crystal & method & remark & result \\
\hline
junction between MgS and Zn0.4375Cd0.5625S on GaAs(001) & HSE06 + SOC & - & conduction-band offset (Zn0.4375Cd0.5625S minus MgS) -1.116 eV; valence-band offset (MgS minus Zn0.4375Cd0.5625S) -0.909 eV; theoretical band gap of MgS 4.534 eV; theoretical band gap of Zn0.4375Cd0.5625S 2.510 eV \\
junction between SrZrO3 and KTaO3 on CaZrO3(001) & a dielectric-dependent hybrid + SOC & this method failed a lab check: barrier for electrons & conduction-band offset (KTaO3 minus SrZrO3) -1.815 eV \\
junction between Sr0.5Pb0.5Zr0.5Ti0.5O3 and SrHfO3 on PrScO3(001) & a dielectric-dependent hybrid + SOC & this method failed a lab check: barrier for electrons & conduction-band offset (SrHfO3 minus Sr0.5Pb0.5Zr0.5Ti0.5O3) 1.725 eV \\
junction between Ge and ZnSe0.875Te0.125 on GaAs(110) & HSE06 + SOC & this method failed a lab check: barrier for electrons & conduction-band offset (ZnSe0.875Te0.125 minus Ge) 0.090 eV \\
junction between BaZr0.75Ti0.25O3 and LaScO3 on BaZr0.75Ti0.25O3(001) & a dielectric-dependent hybrid + SOC & this method failed a lab check: barrier for electrons & conduction-band offset (LaScO3 minus BaZr0.75Ti0.25O3) 1.830 eV \\
junction between GaAs0.75P0.25 and Al0.1875Ga0.8125As on Al0.5625Ga0.4375As(001) & HSE06 + SOC & - & conduction-band offset (Al0.1875Ga0.8125As minus GaAs0.75P0.25) -0.011 eV; valence-band offset (GaAs0.75P0.25 minus Al0.1875Ga0.8125As) 0.046 eV; theoretical band gap of GaAs0.75P0.25 1.485 eV; theoretical band gap of Al0.1875Ga0.8125As 1.520 eV \\
junction between Al0.8125Ga0.1875As and In0.0625Al0.9375As on AlAs0.5625P0.4375(001) & HSE06 + SOC & - & conduction-band offset (In0.0625Al0.9375As minus Al0.8125Ga0.1875As) -0.081 eV; valence-band offset (Al0.8125Ga0.1875As minus In0.0625Al0.9375As) 0.039 eV; theoretical band gap of Al0.8125Ga0.1875As 1.849 eV; theoretical band gap of In0.0625Al0.9375As 1.808 eV \\
junction between In0.8125Ga0.1875Sb and InSb on InSb(110) & HSE06 + SOC & a layer has next to no gap & conduction-band offset (InSb minus In0.8125Ga0.1875Sb) 0.111 eV; valence-band offset (In0.8125Ga0.1875Sb minus InSb) 0.039 eV; theoretical band gap of In0.8125Ga0.1875Sb -0.073 eV; theoretical band gap of InSb 0.077 eV \\
β-Ga2O3/β-Al0.25In0.25Ga1.5O3 on β-Ga2O3(010) & a dielectric-dependent hybrid + SOC & - & conduction-band offset (β-Al0.25In0.25Ga1.5O3 minus β-Ga2O3) 0.004 eV; theoretical band gap of β-Ga2O3 5.041 eV; theoretical band gap of β-Al0.25In0.25Ga1.5O3 5.016 eV \\
junction between GaN and Al0.625Ga0.375N on GaN(0001) & HSE06 + SOC & - & conduction-band offset (Al0.625Ga0.375N minus GaN) 0.719 eV; theoretical band gap of GaN 3.223 eV; theoretical band gap of Al0.625Ga0.375N 4.310 eV \\
junction between K0.5Na0.5TaO3 and BiGa0.5Sc0.5O3 on SrTiO3(001) & a dielectric-dependent hybrid + SOC & this method failed a lab check: barrier for electrons & conduction-band offset (BiGa0.5Sc0.5O3 minus K0.5Na0.5TaO3) 0.296 eV \\
junction between LaGaO3 and LaAl0.25Sc0.75O3 on LaGaO3(001) & a dielectric-dependent hybrid + SOC & this method failed a lab check: barrier for electrons & conduction-band offset (LaAl0.25Sc0.75O3 minus LaGaO3) 0.638 eV \\
junction between In0.6875Al0.25Ga0.0625P and InAs0.125P0.875 on InP(001) & HSE06 + SOC & - & conduction-band offset (InAs0.125P0.875 minus In0.6875Al0.25Ga0.0625P) -0.379 eV; valence-band offset (In0.6875Al0.25Ga0.0625P minus InAs0.125P0.875) -0.126 eV; theoretical band gap of In0.6875Al0.25Ga0.0625P 1.739 eV; theoretical band gap of InAs0.125P0.875 1.234 eV \\
junction between In0.625Ga0.375As0.25P0.75 and In0.5Al0.5As on In0.5Al0.5As(110) & HSE06 + SOC & - & conduction-band offset (In0.5Al0.5As minus In0.625Ga0.375As0.25P0.75) 0.308 eV; valence-band offset (In0.625Ga0.375As0.25P0.75 minus In0.5Al0.5As) 0.026 eV; theoretical band gap of In0.625Ga0.375As0.25P0.75 1.107 eV; theoretical band gap of In0.5Al0.5As 1.440 eV \\
junction between Al0.125Ga0.875N and In0.0625Al0.9375N on AlN(0001) & HSE06 + SOC & - & conduction-band offset (In0.0625Al0.9375N minus Al0.125Ga0.875N) 0.811 eV; theoretical band gap of Al0.125Ga0.875N 3.584 eV; theoretical band gap of In0.0625Al0.9375N 4.974 eV \\
junction between In0.375Ga0.625As0.4375Sb0.5625 and InAs on InAs(001) & HSE06 + SOC & - & conduction-band offset (InAs minus In0.375Ga0.625As0.4375Sb0.5625) -0.416 eV; valence-band offset (In0.375Ga0.625As0.4375Sb0.5625 minus InAs) 0.392 eV; theoretical band gap of In0.375Ga0.625As0.4375Sb0.5625 0.323 eV; theoretical band gap of InAs 0.300 eV \\
junction between Al0.875Ga0.125As0.3125Sb0.6875 and GaAs0.5625Sb0.4375 on InP(001) & HSE06 + SOC & - & conduction-band offset (GaAs0.5625Sb0.4375 minus Al0.875Ga0.125As0.3125Sb0.6875) -0.480 eV; valence-band offset (Al0.875Ga0.125As0.3125Sb0.6875 minus GaAs0.5625Sb0.4375) -0.147 eV; theoretical band gap of Al0.875Ga0.125As0.3125Sb0.6875 1.318 eV; theoretical band gap of GaAs0.5625Sb0.4375 0.690 eV \\
junction between AlSb and In0.4375Al0.5625As0.1875Sb0.8125 on GaSb(001) & HSE06 + SOC & - & conduction-band offset (In0.4375Al0.5625As0.1875Sb0.8125 minus AlSb) -0.186 eV; valence-band offset (AlSb minus In0.4375Al0.5625As0.1875Sb0.8125) -0.184 eV; theoretical band gap of AlSb 1.456 eV; theoretical band gap of In0.4375Al0.5625As0.1875Sb0.8125 1.087 eV \\
junction between In0.25Ga0.75Sb and In0.375Ga0.625Sb on In0.25Ga0.75Sb(001) & HSE06 + SOC & - & conduction-band offset (In0.375Ga0.625Sb minus In0.25Ga0.75Sb) -0.008 eV; valence-band offset (In0.25Ga0.75Sb minus In0.375Ga0.625Sb) -0.032 eV; theoretical band gap of In0.25Ga0.75Sb 0.320 eV; theoretical band gap of In0.375Ga0.625Sb 0.280 eV \\
junction between PbHfO3 and CaHf0.75Ti0.25O3 on NdScO3(001) & a dielectric-dependent hybrid + SOC & this method failed a lab check: barrier for electrons & conduction-band offset (CaHf0.75Ti0.25O3 minus PbHfO3) 0.897 eV \\
Al0.4375Ga0.5625Sb/GaSb on InAs(001) & HSE06 + SOC & - & conduction-band offset (GaSb minus Al0.4375Ga0.5625Sb) -0.315 eV; valence-band offset (Al0.4375Ga0.5625Sb minus GaSb) -0.189 eV; theoretical band gap of Al0.4375Ga0.5625Sb 1.113 eV; theoretical band gap of GaSb 0.610 eV \\
β-Al1.25Ga0.75O3/β-AlGaO3 on β-Al1.25Ga0.75O3(−201) & a dielectric-dependent hybrid + SOC & - & conduction-band offset (β-AlGaO3 minus β-Al1.25Ga0.75O3) -0.219 eV; theoretical band gap of β-Al1.25Ga0.75O3 6.704 eV; theoretical band gap of β-AlGaO3 6.386 eV \\
junction between Hg0.5625Cd0.4375S0.625Se0.375 and Hg0.125Zn0.875Se0.3125Te0.6875 on InP(001) & HSE06 + SOC & - & conduction-band offset (Hg0.125Zn0.875Se0.3125Te0.6875 minus Hg0.5625Cd0.4375S0.625Se0.375) 1.382 eV; valence-band offset (Hg0.5625Cd0.4375S0.625Se0.375 minus Hg0.125Zn0.875Se0.3125Te0.6875) -0.695 eV; theoretical band gap of Hg0.5625Cd0.4375S0.625Se0.375 0.745 eV; theoretical band gap of Hg0.125Zn0.875Se0.3125Te0.6875 1.432 eV \\
Si0.625Ge0.375/Si0.34375Ge0.65625 on Ge(001) & HSE06 + SOC & - & conduction-band offset (Si0.34375Ge0.65625 minus Si0.625Ge0.375) 0.278 eV; valence-band offset (Si0.625Ge0.375 minus Si0.34375Ge0.65625) -0.143 eV; theoretical band gap of Si0.625Ge0.375 0.602 eV; theoretical band gap of Si0.34375Ge0.65625 0.737 eV \\
junction between ZnS0.5Te0.5 and Cd0.6875Mg0.3125S on ZnSe0.5Te0.5(001) & HSE06 + SOC & - & conduction-band offset (Cd0.6875Mg0.3125S minus ZnS0.5Te0.5) -0.664 eV; valence-band offset (ZnS0.5Te0.5 minus Cd0.6875Mg0.3125S) 1.228 eV; theoretical band gap of ZnS0.5Te0.5 2.085 eV; theoretical band gap of Cd0.6875Mg0.3125S 2.649 eV \\
junction between Zn0.25Mg0.75Se and CdS on InP(110) & HSE06 + SOC & - & conduction-band offset (CdS minus Zn0.25Mg0.75Se) -0.963 eV; valence-band offset (Zn0.25Mg0.75Se minus CdS) -0.043 eV; theoretical band gap of Zn0.25Mg0.75Se 3.093 eV; theoretical band gap of CdS 2.087 eV \\
In0.1875Ga0.8125P/GaAs0.875P0.125 on AlAs0.5P0.5(110) & HSE06 + SOC & - & conduction-band offset (GaAs0.875P0.125 minus In0.1875Ga0.8125P) -0.157 eV; valence-band offset (In0.1875Ga0.8125P minus GaAs0.875P0.125) -0.482 eV; theoretical band gap of In0.1875Ga0.8125P 2.177 eV; theoretical band gap of GaAs0.875P0.125 1.538 eV \\
junction between Sr0.5Pb0.5Sn0.75Ti0.25O3 and KNbO3 on Sr0.5Pb0.5Sn0.75Ti0.25O3(001) & a dielectric-dependent hybrid + SOC & this method failed a lab check: barrier for electrons & conduction-band offset (KNbO3 minus Sr0.5Pb0.5Sn0.75Ti0.25O3) -1.715 eV \\
junction between β-Al0.5In0.25Ga1.25O3 and β-Al1.5In0.25Ga0.25O3 on β-Al0.5In0.25Ga1.25O3(010) & a dielectric-dependent hybrid + SOC & - & conduction-band offset (β-Al1.5In0.25Ga0.25O3 minus β-Al0.5In0.25Ga1.25O3) 0.720 eV; theoretical band gap of β-Al0.5In0.25Ga1.25O3 5.135 eV; theoretical band gap of β-Al1.5In0.25Ga0.25O3 6.124 eV \\
Al0.5Ga0.5As0.9375P0.0625/GaAs on GaAs(110) & HSE06 + SOC & - & conduction-band offset (GaAs minus Al0.5Ga0.5As0.9375P0.0625) -0.337 eV; valence-band offset (Al0.5Ga0.5As0.9375P0.0625 minus GaAs) -0.319 eV; theoretical band gap of Al0.5Ga0.5As0.9375P0.0625 1.960 eV; theoretical band gap of GaAs 1.304 eV \\
junction between Ge and Si0.21875Ge0.78125 on Ge(110) & HSE06 + SOC & - & conduction-band offset (Si0.21875Ge0.78125 minus Ge) -0.033 eV; valence-band offset (Ge minus Si0.21875Ge0.78125) 0.149 eV; theoretical band gap of Ge 0.716 eV; theoretical band gap of Si0.21875Ge0.78125 0.832 eV \\
junction between In0.5Ga0.5As0.9375Sb0.0625 and Al0.625Ga0.375As0.3125Sb0.6875 on In0.6875Al0.3125As(001) & HSE06 + SOC & - & conduction-band offset (Al0.625Ga0.375As0.3125Sb0.6875 minus In0.5Ga0.5As0.9375Sb0.0625) 1.108 eV; valence-band offset (In0.5Ga0.5As0.9375Sb0.0625 minus Al0.625Ga0.375As0.3125Sb0.6875) -0.158 eV; theoretical band gap of In0.5Ga0.5As0.9375Sb0.0625 0.455 eV; theoretical band gap of Al0.625Ga0.375As0.3125Sb0.6875 1.405 eV \\